Calculated properties

r2SCAN predicts that calcium palladium tin antimonide (Ca₂Pd₄SnSb₃) (space group No. 115) has a Fermi-level DOS including spin-orbit effects of 0.50 per eV per atom.